{"compound": "perovskite compound PbTiO3", "system": "(001) layer biaxially strained by -2%, P4mm space group, pseudocubic a axis no longer than b", "method": "LDA", "remark": "the same calculation in r2SCAN+rVV10 missed its lab check; the cell is polar, so this may be a frozen ferroelectric's response; r2SCAN+rVV10 missed a lab check of how strain shifts anatase's soft mode", "soft phonon frequency for polarization along a [1/cm]": 85, "polar soft-mode frequency ωSM along b [1/cm]": 85, "soft-mode frequency ωs in the c direction [1/cm]": 146, "Δε_soft/ε_ion along a": 0.68, "fractional soft-mode contribution to ε_ion along b": 0.68, "proportion of the ionic dielectric response along c arising from the soft phonon": 0.60}
{"compound": "Sn-alloyed SrTiO3 perovskite with 3 Sn on the Ti sublattice per 8 formula units", "system": "single quasirandom supercell with P1 symmetry at zero stress, pseudocubic axes a, b, c from shortest to longest", "method": "PBEsol", "remark": "the same calculation in r2SCAN+rVV10 missed its lab check; functionals disagree on how polar it is; the cell is polar, so this may be a frozen ferroelectric's response; omits the quantum motion that keeps real SrTiO3 non-polar", "soft phonon frequency for polarization along a [1/cm]": 90, "polar soft-mode frequency ωSM along b [1/cm]": 112, "soft-mode frequency ωs in the c direction [1/cm]": 214, "Δε_soft/ε_ion along a": 0.16, "fractional soft-mode contribution to ε_ion along b": 0.13, "proportion of the ionic dielectric response along c arising from the soft phonon": 0.33}
{"compound": "superlattice built from repeated rutile TiO2/ZrO2 (100) bilayers", "system": "Pc phase at zero stress, repeating sequence of 2 and 2 cation layers, referred to the undistorted rutile axes", "method": "r2SCAN+rVV10", "remark": "this method missed its lab check; the cell is polar, so this may be a frozen ferroelectric's response; undoped rutile TiO2 comes out much too soft", "soft phonon frequency for polarization along a [1/cm]": 183, "polar soft-mode frequency ωSM along b [1/cm]": 165, "soft-mode frequency ωs in the c direction [1/cm]": 244, "Δε_soft/ε_ion along a": 0.25, "fractional soft-mode contribution to ε_ion along b": 0.15, "proportion of the ionic dielectric response along c arising from the soft phonon": 0.21}
{"compound": "(Al, Ta) co-doped rutile TiO2 with 1 Al and 1 Ta on Ti sites in 8 formula units", "system": "most energetically favorable configuration examined, (110) film with 0% biaxial misfit strain, symmetry Cm, ideal rutile parent-cell axes a ≤ b", "method": "LDA", "remark": "the same calculation in r2SCAN+rVV10 missed its lab check; for one orientation of the dopants; the cell is polar, so this may be a frozen ferroelectric's response; r2SCAN+rVV10 missed a lab check of how strain shifts anatase's soft mode; undoped rutile TiO2 comes out much too soft", "soft phonon frequency for polarization along a [1/cm]": 115, "polar soft-mode frequency ωSM along b [1/cm]": 115, "soft-mode frequency ωs in the c direction [1/cm]": 115, "Δε_soft/ε_ion along a": 0.31, "fractional soft-mode contribution to ε_ion along b": 0.31, "proportion of the ionic dielectric response along c arising from the soft phonon": 0.10}
{"compound": "Ba-alloyed SrTiO3 perovskite with 3 Ba on the Sr sublattice per 4 formula units", "system": "lowest arrangement found, (111) film at +2% biaxial strain, space group Pm, pseudocubic axes a ≤ b ≤ c", "method": "PBEsol", "remark": "the same calculation in r2SCAN+rVV10 missed its lab check; for one orientation of the dopants; the cell is polar, so this may be a frozen ferroelectric's response; r2SCAN+rVV10 missed a lab check of how strain shifts anatase's soft mode; omits the quantum motion that keeps real SrTiO3 non-polar", "soft phonon frequency for polarization along a [1/cm]": 148, "polar soft-mode frequency ωSM along b [1/cm]": 231, "soft-mode frequency ωs in the c direction [1/cm]": 231, "Δε_soft/ε_ion along a": 0.16, "fractional soft-mode contribution to ε_ion along b": 0.36, "proportion of the ionic dielectric response along c arising from the soft phonon": 0.36}
{"compound": "Ba-alloyed SrTiO3 perovskite with 6 Ba on the Sr sublattice per 8 formula units", "system": "single SQS, zero stress, space group Cm, pseudocubic a ≤ b ≤ c", "method": "LDA", "remark": "the same calculation in r2SCAN+rVV10 missed its lab check; the cell is polar, so this may be a frozen ferroelectric's response; omits the quantum motion that keeps real SrTiO3 non-polar", "soft phonon frequency for polarization along a [1/cm]": 93, "polar soft-mode frequency ωSM along b [1/cm]": 105, "soft-mode frequency ωs in the c direction [1/cm]": 105, "Δε_soft/ε_ion along a": 0.40, "fractional soft-mode contribution to ε_ion along b": 0.14, "proportion of the ionic dielectric response along c arising from the soft phonon": 0.14}
{"compound": "SrTiO3/BaTiO3 superlattice (perovskite structure, (110) orientation)", "system": "3 and 1 cation planes in turn, stress-free, space group Pm, pseudocubic axes a ≤ b", "method": "LDA", "remark": "the same calculation in r2SCAN+rVV10 missed its lab check; functionals disagree on how polar it is; the cell is polar, so this may be a frozen ferroelectric's response; omits the quantum motion that keeps real SrTiO3 non-polar", "soft phonon frequency for polarization along a [1/cm]": 31, "polar soft-mode frequency ωSM along b [1/cm]": 31, "soft-mode frequency ωs in the c direction [1/cm]": 44, "Δε_soft/ε_ion along a": 0.48, "fractional soft-mode contribution to ε_ion along b": 0.48, "proportion of the ionic dielectric response along c arising from the soft phonon": 0.70}
{"compound": "anatase TiO2 co-doped with 2 Ga and 1 W on Ti sites per 8 formula units", "system": "most stable configuration found, fully relaxed cell, Cm symmetry, parent anatase axes a ≤ b", "method": "PBEsol", "remark": "the same calculation in r2SCAN+rVV10 missed its lab check", "soft phonon frequency for polarization along a [1/cm]": 146, "polar soft-mode frequency ωSM along b [1/cm]": 132, "soft-mode frequency ωs in the c direction [1/cm]": 312, "Δε_soft/ε_ion along a": 0.14, "fractional soft-mode contribution to ε_ion along b": 0.20, "proportion of the ionic dielectric response along c arising from the soft phonon": 0.29}
{"compound": "a (111) superlattice of perovskite SrTiO3 and CaHfO3", "system": "1 and 1 cation planes in turn, stress-free, space group Pc, pseudocubic axes a ≤ b ≤ c", "method": "LDA", "remark": "the same calculation in r2SCAN+rVV10 missed its lab check; the cell is polar, so this may be a frozen ferroelectric's response; omits the quantum motion that keeps real SrTiO3 non-polar", "soft phonon frequency for polarization along a [1/cm]": 147, "polar soft-mode frequency ωSM along b [1/cm]": 191, "soft-mode frequency ωs in the c direction [1/cm]": 191, "Δε_soft/ε_ion along a": 0.25, "fractional soft-mode contribution to ε_ion along b": 0.21, "proportion of the ionic dielectric response along c arising from the soft phonon": 0.21}
{"compound": "La/N co-doped SrHfO3 perovskite (1 La replacing Sr and 1 N replacing O per 8 f.u.)", "system": "lowest-energy ordering sampled, stress-free Pm structure, pseudocubic axes labeled so that a ≤ b ≤ c", "method": "PBEsol", "remark": "the same calculation in r2SCAN+rVV10 missed its lab check; the cell is polar, so this may be a frozen ferroelectric's response", "soft phonon frequency for polarization along a [1/cm]": 134, "polar soft-mode frequency ωSM along b [1/cm]": 209, "soft-mode frequency ωs in the c direction [1/cm]": 125, "Δε_soft/ε_ion along a": 0.11, "fractional soft-mode contribution to ε_ion along b": 0.17, "proportion of the ionic dielectric response along c arising from the soft phonon": 0.21}
{"compound": "perovskite compound CaTiO3", "system": "(111) film at +2% biaxial strain, space group Pc, pseudocubic axes a ≤ b ≤ c", "method": "r2SCAN+rVV10", "remark": "this method missed its lab check; the cell is polar, so this may be a frozen ferroelectric's response; r2SCAN+rVV10 missed a lab check of how strain shifts anatase's soft mode", "soft phonon frequency for polarization along a [1/cm]": 79, "polar soft-mode frequency ωSM along b [1/cm]": 79, "soft-mode frequency ωs in the c direction [1/cm]": 119, "Δε_soft/ε_ion along a": 0.30, "fractional soft-mode contribution to ε_ion along b": 0.30, "proportion of the ionic dielectric response along c arising from the soft phonon": 0.20}
{"compound": "anatase-phase TiO2 with 1 Sc substituted for Ti and 1 H inserted interstitially in a cell of 8 formula units", "system": "most stable configuration found, fully relaxed cell, Cm symmetry, parent anatase axes a ≤ b", "method": "r2SCAN+rVV10", "remark": "this method missed its lab check", "soft phonon frequency for polarization along a [1/cm]": 155, "polar soft-mode frequency ωSM along b [1/cm]": 69, "soft-mode frequency ωs in the c direction [1/cm]": 353, "Δε_soft/ε_ion along a": 0.15, "fractional soft-mode contribution to ε_ion along b": 0.13, "proportion of the ionic dielectric response along c arising from the soft phonon": 0.58}
{"compound": "rutile TiO2 supercell (8 formula units) with 1 Ce substituting for Ti", "system": "stress-free, space group Cm, the ideal rutile cell's axes a ≤ b", "method": "PBEsol", "remark": "the same calculation in r2SCAN+rVV10 missed its lab check; functionals disagree on how polar it is; the cell is polar, so this may be a frozen ferroelectric's response; undoped rutile TiO2 comes out much too soft", "soft phonon frequency for polarization along a [1/cm]": 190, "polar soft-mode frequency ωSM along b [1/cm]": 190, "soft-mode frequency ωs in the c direction [1/cm]": 82, "Δε_soft/ε_ion along a": 0.36, "fractional soft-mode contribution to ε_ion along b": 0.36, "proportion of the ionic dielectric response along c arising from the soft phonon": 0.12}
{"compound": "Sr2HfO4 in the Ruddlesden-Popper structure", "system": "(001) thin film, 0% in-plane biaxial strain, P42/ncm, ideal Ruddlesden-Popper setting with a ≤ b", "method": "LDA", "remark": "the same calculation in r2SCAN+rVV10 missed its lab check; r2SCAN+rVV10 missed a lab check of how strain shifts anatase's soft mode", "soft phonon frequency for polarization along a [1/cm]": 167, "polar soft-mode frequency ωSM along b [1/cm]": 167, "soft-mode frequency ωs in the c direction [1/cm]": 163, "Δε_soft/ε_ion along a": 0.15, "fractional soft-mode contribution to ε_ion along b": 0.15, "proportion of the ionic dielectric response along c arising from the soft phonon": 0.21}
{"compound": "anatase TiO2 with 2 Ge for Ti in 8 formula units", "system": "one quasi-random cell, stress-free, space group C2/m, the ideal anatase cell's axes a ≤ b", "method": "PBEsol", "remark": "the same calculation in r2SCAN+rVV10 missed its lab check", "soft phonon frequency for polarization along a [1/cm]": 190, "polar soft-mode frequency ωSM along b [1/cm]": 200, "soft-mode frequency ωs in the c direction [1/cm]": 305, "Δε_soft/ε_ion along a": 0.19, "fractional soft-mode contribution to ε_ion along b": 0.13, "proportion of the ionic dielectric response along c arising from the soft phonon": 0.11}
{"compound": "anatase TiO2 co-doped with 2 Sc and 1 Mo on Ti sites per 8 formula units", "system": "most stable configuration found, fully relaxed cell, Cm symmetry, parent anatase axes a ≤ b", "method": "r2SCAN+rVV10", "remark": "this method missed its lab check; the cell is polar, so this may be a frozen ferroelectric's response", "soft phonon frequency for polarization along a [1/cm]": 42, "polar soft-mode frequency ωSM along b [1/cm]": 57, "soft-mode frequency ωs in the c direction [1/cm]": 315, "Δε_soft/ε_ion along a": 0.45, "fractional soft-mode contribution to ε_ion along b": 0.21, "proportion of the ionic dielectric response along c arising from the soft phonon": 0.27}